Calculated properties

* CsErS₂ in P6₃/mmc, No. 194: r²SCAN+rVV10 atomic volume 27.9 Å^3/atom
* hexagonal ε-niobium nitride, (101̄2) face: r2SCAN surface formation energy 1.68 J/m^2
* SrNi2Pt3 in P6/mmm: r2SCAN crystal density 12.94 g/cm³, decomposition energy (negative if stable) 23 meV atom⁻¹, E_coh per atom 5.20 eV/atom, DOS at E_F 0.59 per eV per atom
* KCaAs in P4/nmm, No. 129: r2SCAN modulus of elasticity in shear 12 GPa, tensile modulus 30 GPa
* CuV₂O₆ (copper metavanadate) in P1̄, No. 2: r²SCAN+U+rVV10 atomic volume 13.3 Å^3/atom
* PtSO₄ (platinum(II) sulfate) in P4₂/m, No. 84: r2SCAN incompressibility 37 GPa
* TaNiPd₄Au₄ in Amm2, No. 38: r2SCAN formation energy -0.22 eV/atom
* SrZn₁₁ in I4₁/amd, No. 141, (110) face: r2SCAN surface formation energy 1.07 J/m^2
* Rb₂Mo₃Tc₃Sb₃Se₃ in P6̄, No. 174: r²SCAN+rVV10 atomic volume 25.4 Å^3/atom
* MgHf₂₃C₁₂N₁₂ in Pm, No. 6, (001) face: r2SCAN r2SCAN E_ads(CH₄, molecular) -0.14 eV
* CuAlSi₂As₄ in I4̄, No. 82, (102) face: r2SCAN (remark: may be polar) surface formation energy 0.83 J/m^2
* NaCaMgHfCo₃Si₃ in P4/nmm, No. 129: r²SCAN+rVV10 atomic volume 17.8 Å^3/atom
* Au₂SiS₃ in P1̄, No. 2, (1̄21) face: r2SCAN surface formation energy 0.33 J/m^2
* gadolinium titanate pyrochlore, (111) face: r2SCAN (remark: may be polar) surface formation energy 1.38 J/m^2
* Mn₄Ni₆CuGe₆ in Im3̄m, No. 229: r2SCAN incompressibility 125 GPa
* Hf₆OsSb₂ in P6̄2m, No. 189: PBEsol formation energy -0.51 eV/atom
* LuAg₆ScSb₄S₁₂ in R3, No. 146: HSE06 computed energy band gap 1.91 eV
* CaFe₂O₄ (calcium ferrite) in Pnma, No. 62: r²SCAN+U atomic volume 10.7 Å^3/atom
* Ni₂As in Cmc2₁, No. 36: r2SCAN crystal density 8.72 g/cm³, decomposition energy (negative if stable) 10 meV atom⁻¹, E_coh per atom 4.30 eV/atom, DOS at E_F 0.34 per eV per atom
* K₂HfO₃ in Cmcm, No. 63: r2SCAN magnetic moment 0.00 Bohr magnetons per atom
* Ba4Sr(O2)5 in I4/m: r2SCAN modulus of elasticity in shear 41 GPa, tensile modulus 104 GPa
* MnPd₅Cd₄ in P4/mmm, No. 123: r2SCAN atomic volume 16.5 Å^3/atom
* Ge₂As₂S₆ClF in P3, No. 143, (0001) face: HSE06, as a correction to r²SCAN+rVV10 HSE06 ionization potential of the most stable surface 6.78 eV, electron affinity (EA) from the HSE06 hybrid functional 3.43 eV
* Sc₂Zr₂Tl₄C₃ in P3̄m1, No. 164, (0001) face: r2SCAN surface formation energy 0.17 J/m^2